DFT results

Task: estimate the r2SCANh result for Y12Bi3VO28 in C2/m (non-spin-polarized).
Answer: density ρ 6.19 g/cm^3